r2SCAN+rVV10 gives rhombohedral K3USb3Se8 (No. 166) a mean Bader charge (K) of 0.80 e, a mean Bader charge (U) of 1.96 e, a mean Bader charge (Sb) of 1.09 e and a mean Bader charge (Se) of -0.95 e.
r2SCAN meta-GGA gives orthorhombic Ti6IrSn (No. 38) a states at Fermi level with spin-orbit coupling of 0.84 per eV per atom.
r2SCAN meta-GGA gives tetragonal LiThF5 (No. 88) an elastic constant (C16) of -3.3 GPa.
r2SCAN + spin-orbit coupling predicts that RbLiMgPo2 (I-4m2) has a valence spin splitting of 38 meV, a valence spin splitting coefficient α of 0.27 eV Å, a conduction spin splitting of 1 meV and a conduction spin splitting coefficient α of 0.16 eV Å.
r2SCAN meta-GGA predicts that hexagonal ZnHf4N3 (No. 194) has a states at Fermi level with spin-orbit coupling of 0.32 per eV per atom and a cohesive energy with spin-orbit coupling of 6.45 eV/atom.
r2SCAN+U predicts that monoclinic BaYCoMnO5 (No. 8) has a nearest neighbours (Co–O) of 1.97 Å, a nearest neighbours (Mn–O) of 1.98 Å, a nearest neighbours (Y–O) of 2.37 Å and a nearest neighbours (Ba–O) of 2.73 Å.
r2SCAN+U predicts that monoclinic SrTiVO5 (No. 15) has an electron density of states mass of 0.79 m_e, an effective density of conduction states at 300 K of 1.8e+19 per cm³, a distance to the next conduction band of its spin of 0.44 eV, a distance to the conduction bottom of the other spin of 0.45 eV, a hole mass of 2.6 m_e and a hole density of states mass of 2.0 m_e.
r2SCAN meta-GGA gives tetragonal Ag8In (No. 139) a unscreened plasma energy of free electrons of 7.80 eV, a least unscreened plasma energy over polarisations of 7.68 eV, a plasmonic quality −ε1/ε2 at 633 nm of 6.2, a sunlight absorbed by an opaque piece of 12 %, a daylight through a 10 nm film of 52 % and a width of hyperbolic range of 0.00 eV.